First-principles data

When orthorhombic La6MgCu2 intermetallic (Immm, no. 71) is calculated with DFT-r2SCAN, the plasma frequency is 1.87 eV, the rms Fermi velocity is 1.97 ×10⁵ m/s, the resistivity times mean free path is 29.7 ×10⁻¹⁶ Ω m², the lowest plasma frequency is 1.77 eV, the highest plasma frequency is 1.99 eV and the resistivity times mean free path along best axis is 27.1 ×10⁻¹⁶ Ω m².
We ran r²SCAN+rVV10 on tetragonal Rb3Cu2Br2Cl5 (I4/mmm, no. 139) and found that its magnetic moment is 0.00 μB/atom.
When monoclinic U(C2O4)2·2H2O (C2/c, no. 15) is calculated with r²SCAN+rVV10 shifted to the HSE06 gap, the onset of direct absorption at 1 per μm is 3.17 eV, the calculated onset above band gap is 0.01 eV, the onset of direct absorption at 10 per μm is 5.81 eV, the direct absorption at 589 nm is 0.00 per μm and the efficiency of an ideal solar cell 0.5 μm thick by direct absorption is 2.1 %.
When monoclinic NbCuZn intermetallic (P21/m, no. 11) is calculated with DFT-r2SCAN, the interband ε2 (3 eV) is 16 and the interband ε2 (5 eV) is 8.8.